Computed values

DD-PBE0 on HSE06 geometries run on diamond cubic Si, complex formed by carbon at a substitutional site and carbon at an interstitial site, charge -1, spin 1/2, about C2v symmetry, nucleus: C with 1 C at 1.44 Å and 2 Si at 1.85 Å, part of the defect, 1.44 Å from the atom with the most spin finished: isotropic ¹³C hyperfine coupling a = -17.0 MHz, axial ¹³C hyperfine coupling b (A∥ = a + 2b) = 2.09 MHz, net spin on the atom (in its Voronoi cell) = 0.029 electrons
LDA run on rutile-phase TiO2 with 1 substitutional Hf on the Ti sublattice per 8-formula-unit supercell, (110) film at +2% biaxial strain, space group Cm, the ideal rutile cell's axes a ≤ b, single domain at 0 K and fixed strain (remark: the same calculation in r2SCAN+rVV10 missed its lab check; functionals disagree on whether it's polar; for one orientation of the dopants; the cell is polar, so this may be a frozen ferroelectric's response; its symmetry isn't settled; undoped rutile TiO2 comes out much too soft) finished: permittivity between fields of ±1 MV/cm (normal to the film) = 85.8, polarization induced by 1 MV/cm (normal to the film) = 7.51 μC/cm², energy density stored at 1 MV/cm (normal to the film) = 3.68 J/cm³